Relaxed structures from a DFT study of interstitial Be at the In core of the 90° Shockley partial in InP (F-43m)

They can include metastable forms and reference structures, such as a clean host or a free molecule. Learned potentials proposed many of the starting structures, and made any amorphous part.

The defect in the dipole's cell (BeIn288P288, charge +2), relaxed in r2SCAN:
577
Lattice="20.4103 -20.5032 0.021 22.9027 20.5032 -0.0398 0 0 16.707" pbc="T T T"
In 23.603 -16.649 0.019
P 23.508 -14.093 0.009
In 25.883 -13.188 0.009
P 11.419 -10.667 0.019
P 25.873 -10.646 0.003
In 21.09 -9.821 0.005
In 28.281 -9.827 0.001
P 28.307 -7.275 0.004
In 8.965 -6.352 0.008
In 23.549 -6.399 0.001
In 30.703 -6.432 0.025
P 30.781 -3.868 0.009
P 37.69 -3.928 -0.001
P 8.877 -3.773 0.003
In 3.957 -2.981 0.005
In 1.091 0.431 0.004
P 36.877 2.937 -0.008
P 22.078 2.992 -0.011
P 15.042 3.167 0.006
In 17.434 3.93 0.004
In 24.499 3.868 -0.013
P 24.607 6.424 -0.006
P 31.885 6.36 0.038
P 17.454 6.464 0.009
In 34.308 7.25 -0.008
In 12.676 7.268 -0.01
In 19.851 7.297 -0.003
In 27.028 7.271 -0.001
P 12.653 9.8 -0.006
P 19.847 9.843 0.005
P 27.062 9.835 -0.007
In 15.049 10.636 0.037
In 22.245 10.699 -0.01
In 29.481 10.694 0.005
P 22.184 13.255 -0.016
P 29.454 13.265 -0.018
In 17.392 14.03 -0.003
In 24.588 14.105 -0.023
In 19.635 17.495 -0.032
P 3.52 -0.442 0.074
In 14.47 0.69 0.053
In 31.868 3.78 0.112
P 15.006 13.18 0.09
In 33.183 -3.088 0.289
P 33.928 -0.616 0.901
P 36.001 -0.628 1.741
In 11.874 0.608 1.761
P 12.752 -3.729 1.932
In 12.671 -6.323 2.022
In 15.265 -2.91 2.038
P 30.048 -0.501 2.005
P 15.754 -0.377 2.014
In 25.387 0.443 1.99
In 40.839 0.451 2.038
In 23.22 17.511 2.047
P 22.834 20.057 2.046
P 17.622 -17.504 2.089
In 20.03 -16.643 2.097
P 19.912 -14.09 2.094
P 27.084 -14.048 2.078
In 15.03 -13.267 2.097
In 22.315 -13.236 2.099
P 15.039 -10.686 2.09
P 22.287 -10.681 2.09
P 29.456 -10.687 2.085
In 31.862 -9.892 2.097
In 10.214 -9.769 2.111
In 17.465 -9.823 2.093
In 24.685 -9.818 2.097
P 31.845 -7.359 2.096
P 17.52 -7.253 2.091
P 24.723 -7.266 2.088
P 10.228 -7.175 2.096
In 19.949 -6.405 2.089
In 27.124 -6.429 2.089
P 27.229 -3.871 2.075
P 5.227 -3.809 2.101
P 20.1 -3.844 2.089
In 36.511 -3.14 2.102
In 22.528 -2.971 2.076
In 29.623 -3.042 2.094
In 7.643 -2.909 2.13
P 22.941 -0.43 2.053
In 4.787 0.437 2.123
In 18.191 0.445 2.054
P 4.393 2.981 2.075
P 18.516 2.99 2.092
P 25.712 2.99 2.062
P 11.432 3.091 2.091
In 35.543 3.721 2.079
In 28.167 3.824 2.071
In 6.741 3.919 2.065
In 20.917 3.86 2.084
In 13.826 3.971 2.077
P 35.509 6.319 2.067
P 21.011 6.415 2.087
P 28.246 6.392 2.081
P 13.848 6.493 2.101
In 30.678 7.238 2.13
In 9.067 7.279 2.053
In 16.261 7.278 2.101
In 23.414 7.284 2.084
P 16.25 9.817 2.12
P 23.442 9.843 2.082
P 30.706 9.822 2.093
In 18.643 10.67 2.095
In 25.852 10.7 2.08
P 18.586 13.219 2.095
P 25.816 13.264 2.069
In 20.972 14.089 2.075
In 28.23 14.129 2.073
P 20.835 16.644 2.056
In 34.226 -6.535 2.225
P 7.266 -0.36 2.217
P 33.034 2.883 2.25
P 34.164 -3.999 2.411
In 32.35 0.415 2.651
P 12.378 -0.497 3.958
In 28.827 0.426 4.037
In 37.077 0.429 3.99
P 13.863 -7.184 4.145
In 11.607 -2.971 4.094
P 26.443 -0.447 4.127
P 39.557 -0.437 4.053
In 1.131 0.437 4.144
In 21.758 0.439 4.149
P 14.939 3.002 4.147
P 36.849 2.972 4.148
In 39.287 3.84 4.13
P 24.437 16.65 4.138
In 19.635 17.528 4.132
P 21.229 -17.516 4.181
In 23.624 -16.655 4.191
P 16.277 -14.103 4.178
P 23.509 -14.104 4.185
In 18.696 -13.243 4.181
In 25.899 -13.243 4.19
P 11.422 -10.679 4.189
P 18.679 -10.683 4.176
P 25.857 -10.696 4.183
In 28.255 -9.878 4.182
In 13.836 -9.774 4.168
In 21.093 -9.83 4.179
P 21.143 -7.271 4.173
P 28.253 -7.338 4.18
In 30.662 -6.592 4.191
In 16.31 -6.356 4.165
In 23.549 -6.404 4.175
In 9.019 -6.259 4.191
P 30.64 -4.071 4.167
P 37.701 -3.901 4.204
P 16.425 -3.781 4.162
P 23.688 -3.849 4.164
P 9.042 -3.644 4.193
In 3.934 -2.989 4.18
In 18.901 -2.962 4.165
In 26.096 -2.995 4.163
P 3.543 -0.445 4.162
P 19.304 -0.422 4.178
In 14.764 0.447 4.201
P 29.358 2.945 4.182
P 22.09 2.986 4.165
P 7.876 3.114 4.163
In 17.34 3.854 4.173
In 24.511 3.855 4.153
In 10.251 3.972 4.211
P 17.418 6.404 4.187
P 24.619 6.417 4.164
P 31.881 6.351 4.241
P 10.264 6.498 4.15
In 34.31 7.234 4.161
In 12.661 7.309 4.189
In 19.818 7.26 4.175
In 27.038 7.278 4.165
P 12.646 9.84 4.183
P 19.833 9.813 4.178
P 27.08 9.848 4.163
In 15.057 10.625 4.217
In 22.23 10.682 4.17
In 29.5 10.724 4.173
P 22.176 13.238 4.162
P 29.502 13.309 4.156
In 17.395 14.049 4.189
In 24.577 14.094 4.155
In 31.851 3.771 4.331
P 15.027 13.16 4.267
In 8.35 0.597 4.372
In 32.925 -3.124 4.49
P 32.248 -0.636 5.129
In 10.82 0.587 5.668
P 30.169 -0.635 5.948
P 36.118 -0.501 6.135
In 40.81 0.435 6.141
P 17.526 -7.244 6.242
P 20.103 -3.843 6.243
In 29.582 -3.13 6.24
P 22.929 -0.433 6.238
In 25.345 0.456 6.235
P 11.448 3.02 6.227
In 13.828 3.881 6.249
In 28.131 3.852 6.243
P 25.8 13.24 6.241
In 20.972 14.096 6.247
In 28.212 14.097 6.239
P 20.83 16.654 6.223
In 23.217 17.522 6.223
P 22.842 20.072 6.181
P 17.6 -17.515 6.261
In 20.016 -16.657 6.268
P 19.904 -14.1 6.272
P 27.085 -14.064 6.29
In 15.072 -13.225 6.266
In 22.311 -13.248 6.275
P 15.055 -10.657 6.251
P 22.28 -10.691 6.271
P 29.455 -10.682 6.279
In 31.857 -9.87 6.298
In 10.216 -9.779 6.278
In 17.478 -9.808 6.258
In 24.679 -9.83 6.27
P 24.709 -7.279 6.267
P 31.845 -7.335 6.304
P 10.229 -7.188 6.273
In 27.115 -6.464 6.275
In 19.954 -6.401 6.254
In 12.671 -6.323 6.261
P 5.193 -3.85 6.258
P 27.192 -3.909 6.264
P 12.742 -3.733 6.268
In 22.529 -2.974 6.251
In 36.504 -3.048 6.276
In 7.597 -2.929 6.265
In 15.251 -2.925 6.285
P 6.985 -0.435 6.293
In 4.614 0.428 6.288
In 18.146 0.438 6.296
P 4.379 2.984 6.266
P 18.497 2.982 6.26
P 25.691 2.999 6.251
In 20.905 3.848 6.25
In 35.636 3.844 6.277
In 6.744 3.894 6.278
P 13.843 6.427 6.252
P 21.007 6.405 6.26
P 28.234 6.411 6.261
P 35.557 6.405 6.252
In 9.066 7.282 6.258
In 16.242 7.258 6.278
In 23.412 7.269 6.252
In 30.664 7.261 6.305
P 16.246 9.802 6.302
P 23.435 9.828 6.255
P 30.701 9.835 6.268
In 18.64 10.654 6.267
In 25.846 10.68 6.251
P 18.593 13.203 6.266
In 34.237 -6.526 6.371
P 15.686 -0.387 6.396
P 33.218 2.94 6.43
P 34.188 -3.984 6.487
In 33.839 0.463 6.823
P 10.55 -0.467 8.016
In 29.122 0.433 8.188
In 37.356 0.404 8.168
In 13.844 -9.814 8.347
P 13.9 -7.243 8.319
In 16.337 -6.4 8.342
P 16.485 -3.842 8.332
P 23.692 -3.836 8.343
In 18.934 -2.988 8.341
In 26.102 -2.964 8.341
In 11.259 -2.937 8.253
P 19.372 -0.454 8.333
P 39.743 -0.453 8.276
P 26.632 -0.436 8.251
In 1.082 0.429 8.345
In 21.777 0.443 8.323
P 36.876 2.937 8.345
P 7.939 2.98 8.339
P 22.08 2.99 8.342
P 29.391 2.973 8.31
P 15.019 3.114 8.345
In 10.298 3.887 8.324
In 24.499 3.865 8.339
In 39.289 3.854 8.323
P 10.268 6.427 8.331
P 24.604 6.419 8.347
In 34.306 7.246 8.345
In 12.663 7.26 8.337
P 12.652 9.795 8.347
P 27.053 9.823 8.346
In 22.24 10.694 8.344
P 29.434 13.239 8.335
P 22.179 13.25 8.337
In 24.582 14.1 8.33
P 24.445 16.656 8.312
In 19.635 17.495 8.32
P 21.216 -17.518 8.36
In 23.609 -16.652 8.369
P 16.279 -14.09 8.36
P 23.514 -14.096 8.366
In 18.697 -13.232 8.359
In 25.896 -13.201 8.363
P 11.417 -10.673 8.372
P 18.673 -10.67 8.353
P 25.877 -10.656 8.362
In 21.088 -9.819 8.355
In 28.286 -9.841 8.375
P 21.135 -7.258 8.35
P 28.308 -7.285 8.368
In 8.944 -6.389 8.362
In 23.546 -6.397 8.352
In 30.702 -6.433 8.382
P 30.78 -3.868 8.364
P 37.69 -3.928 8.352
P 8.842 -3.83 8.357
In 3.949 -2.99 8.354
P 3.504 -0.452 8.392
In 8.171 0.411 8.366
In 17.398 3.912 8.352
P 31.883 6.357 8.391
P 17.45 6.45 8.362
In 19.844 7.289 8.351
In 27.024 7.262 8.352
P 19.844 9.836 8.358
In 15.046 10.634 8.389
In 29.471 10.675 8.358
P 15.006 13.178 8.444
In 17.392 14.029 8.35
In 14.585 0.603 8.514
In 31.866 3.778 8.465
In 33.182 -3.088 8.643
P 33.928 -0.617 9.255
In 12.091 0.556 9.739
P 36.002 -0.629 10.095
P 12.76 -3.748 10.257
In 25.392 0.444 10.341
P 17.62 -17.506 10.442
In 20.026 -16.643 10.447
P 19.909 -14.089 10.446
P 27.091 -14.066 10.441
In 22.312 -13.234 10.447
P 15.037 -10.688 10.445
P 22.284 -10.679 10.442
In 31.859 -9.899 10.448
In 17.463 -9.824 10.445
In 24.681 -9.816 10.447
P 17.518 -7.255 10.446
P 24.719 -7.264 10.44
P 10.23 -7.186 10.448
In 19.946 -6.404 10.442
In 27.121 -6.427 10.443
In 12.674 -6.327 10.371
P 27.226 -3.869 10.429
P 20.1 -3.843 10.442
In 22.527 -2.968 10.429
In 29.62 -3.041 10.448
In 15.285 -2.932 10.399
P 30.044 -0.5 10.358
P 15.916 -0.44 10.444
P 22.949 -0.428 10.405
In 18.293 0.43 10.446
In 40.838 0.449 10.391
P 4.392 2.978 10.435
P 11.462 2.983 10.4
P 18.521 2.985 10.435
P 25.714 2.99 10.415
In 35.542 3.72 10.432
In 28.168 3.823 10.425
In 6.749 3.9 10.388
In 20.917 3.859 10.435
In 13.808 3.95 10.408
P 35.507 6.317 10.421
P 21.012 6.414 10.44
P 28.246 6.39 10.434
P 13.85 6.476 10.44
In 9.089 7.231 10.433
In 16.258 7.272 10.449
In 23.414 7.281 10.438
P 23.437 9.839 10.435
P 30.706 9.817 10.447
In 18.64 10.667 10.448
In 25.847 10.692 10.433
P 18.584 13.216 10.448
P 25.805 13.253 10.423
In 20.97 14.086 10.429
In 28.218 14.111 10.425
P 20.832 16.642 10.41
In 23.217 17.509 10.4
P 22.833 20.056 10.395
In 15.029 -13.269 10.451
P 29.463 -10.725 10.459
In 10.214 -9.775 10.465
P 31.843 -7.365 10.451
P 5.206 -3.83 10.455
In 36.511 -3.142 10.455
In 7.628 -2.956 10.479
P 7.161 -0.417 10.538
In 4.715 0.428 10.456
In 30.678 7.234 10.484
P 16.248 9.812 10.472
In 34.224 -6.54 10.578
P 33.032 2.883 10.603
P 34.163 -4.003 10.764
In 32.347 0.415 11.003
P 12.388 -0.494 12.112
In 37.078 0.427 12.344
In 11.643 -2.95 12.411
P 39.558 -0.438 12.409
In 28.827 0.427 12.392
P 21.221 -17.518 12.535
In 23.612 -16.651 12.539
P 16.275 -14.104 12.533
P 23.502 -14.102 12.537
In 18.693 -13.243 12.533
In 25.889 -13.24 12.531
P 11.422 -10.68 12.546
P 18.676 -10.683 12.53
P 25.853 -10.694 12.533
In 28.254 -9.881 12.533
In 13.835 -9.774 12.524
In 21.088 -9.828 12.531
P 21.14 -7.27 12.526
P 28.251 -7.341 12.532
P 13.864 -7.185 12.499
In 30.66 -6.594 12.544
In 16.315 -6.367 12.529
In 23.545 -6.401 12.526
In 9.025 -6.259 12.537
P 30.639 -4.072 12.52
P 16.436 -3.799 12.53
P 23.685 -3.846 12.518
P 9.059 -3.64 12.537
In 3.927 -2.997 12.533
In 18.908 -2.965 12.524
In 26.093 -2.989 12.515
P 3.523 -0.452 12.526
P 26.442 -0.442 12.483
In 1.114 0.434 12.503
In 14.754 0.424 12.519
In 21.802 0.44 12.524
P 29.358 2.946 12.537
P 14.945 2.99 12.48
P 22.097 2.99 12.517
P 36.847 2.971 12.502
P 7.869 3.12 12.535
In 10.294 3.836 12.494
In 17.343 3.847 12.513
In 39.285 3.84 12.483
In 24.516 3.858 12.507
P 10.294 6.385 12.536
P 17.419 6.4 12.535
P 24.622 6.42 12.518
In 34.31 7.234 12.516
In 12.666 7.293 12.522
In 19.818 7.259 12.527
In 27.041 7.279 12.519
P 12.639 9.823 12.534
P 19.832 9.811 12.532
P 27.081 9.849 12.517
In 22.228 10.679 12.524
In 29.502 10.725 12.525
P 22.173 13.236 12.517
P 29.505 13.309 12.507
In 17.392 14.044 12.542
In 24.574 14.09 12.509
P 24.431 16.646 12.494
In 19.633 17.526 12.486
P 37.699 -3.904 12.557
P 19.368 -0.433 12.574
P 31.881 6.351 12.596
In 15.052 10.615 12.567
P 15.024 13.152 12.62
In 8.076 0.595 12.679
In 31.851 3.771 12.686
In 32.924 -3.125 12.843
P 32.249 -0.636 13.481
In 10.661 0.473 13.622
P 30.17 -0.635 14.302
P 36.118 -0.502 14.489
In 40.808 0.434 14.499
P 22.841 20.073 14.548
P 17.597 -17.516 14.615
In 20.011 -16.657 14.622
P 19.899 -14.1 14.625
P 27.077 -14.044 14.639
In 15.072 -13.224 14.621
In 22.304 -13.245 14.627
P 15.055 -10.655 14.608
P 22.276 -10.689 14.623
P 29.458 -10.697 14.623
In 31.857 -9.876 14.648
In 10.218 -9.771 14.633
In 17.479 -9.811 14.616
In 24.673 -9.826 14.618
P 24.707 -7.275 14.617
P 10.233 -7.176 14.626
P 17.53 -7.249 14.606
In 27.111 -6.456 14.622
In 19.956 -6.404 14.613
In 12.674 -6.314 14.611
P 27.191 -3.903 14.615
P 5.196 -3.849 14.613
P 20.107 -3.847 14.603
P 12.751 -3.716 14.607
In 29.582 -3.129 14.593
In 7.607 -2.954 14.601
In 22.532 -2.975 14.609
In 36.503 -3.049 14.629
In 15.261 -2.916 14.638
P 22.946 -0.436 14.617
In 18.149 0.447 14.645
In 25.358 0.459 14.601
P 4.37 2.989 14.617
P 18.5 2.989 14.609
P 25.694 3.003 14.608
In 20.911 3.85 14.601
In 35.636 3.844 14.632
In 6.719 3.926 14.637
In 13.905 3.914 14.587
In 28.134 3.855 14.598
P 13.844 6.444 14.6
P 21.009 6.408 14.613
P 28.236 6.416 14.616
P 35.557 6.405 14.607
In 9.07 7.265 14.594
In 16.253 7.261 14.625
In 23.415 7.271 14.605
P 23.438 9.83 14.609
P 30.703 9.842 14.622
In 18.641 10.655 14.62
In 25.849 10.682 14.605
P 18.592 13.204 14.62
P 25.803 13.243 14.595
In 20.971 14.096 14.601
In 28.215 14.097 14.59
P 20.83 16.654 14.578
In 23.216 17.523 14.579
P 31.844 -7.34 14.656
In 34.236 -6.529 14.723
P 6.947 -0.459 14.687
P 15.678 -0.372 14.733
In 4.573 0.432 14.656
P 11.564 2.832 14.7
In 30.666 7.266 14.66
P 16.245 9.803 14.654
P 34.187 -3.987 14.84
P 33.218 2.94 14.784
In 33.839 0.464 15.175
Be 12.025 1.098 15.921
P 10.595 -0.387 16.347
In 29.128 0.434 16.545
In 37.355 0.404 16.521
In 11.315 -2.931 16.613
P 39.741 -0.453 16.633
P 26.641 -0.436 16.613
P 21.213 -17.518 16.713
P 16.28 -14.09 16.714
In 18.698 -13.234 16.716
P 18.675 -10.673 16.71
In 13.845 -9.806 16.702
P 21.139 -7.261 16.707
P 13.898 -7.231 16.675
In 16.338 -6.393 16.699
P 16.481 -3.832 16.693
P 23.696 -3.839 16.7
In 18.934 -2.987 16.697
In 26.105 -2.965 16.697
P 19.348 -0.45 16.694
In 21.762 0.445 16.685
In 8.152 0.475 16.701
P 7.928 3.024 16.687
P 29.393 2.975 16.664
In 10.282 3.912 16.692
In 39.289 3.854 16.678
P 10.278 6.439 16.673
P 24.452 16.662 16.666
